First-principles data

| Compound | System | Theory | Remark | lg(r$_{net}$ / s⁻¹) per site, competing pathways excluded, T = 250 °C | lg(r$_{net}$ / s⁻¹) per site, competing pathways excluded, T = 400 °C | lg(r$_{net}$ / s⁻¹) per site, competing pathways excluded, T = 550 °C |
|---|---|---|---|---|---|---|
| amorphous Al$_{2}$O$_{3}$ film surface with an areal OH density of 7.2/nm² | reaction O-[C3H9Si]* + MoO2Cl2 → O-MoOCl2(O[C3H9Si])* at a full inhibitor layer of (dimethylamino)trimethylsilane (bound by SiMe3(NMe2) + H* → SiC3H9* + C2H7N; 2.7 per nm²), less one molecule per cell,, 1.11 nm² cell, gas at 10 Pa | transition-state theory on rev-vdW-DF2//r²SCAN+rVV10 | not checked against measurements; from a constrained structure, not a true saddle; one patch of a glass that a learned potential made; the product can fall back, so it assumes a further step that takes 1 s; the slab has a lower form; with estimated vibrations | -4.0 | -5.0 | -6.5 |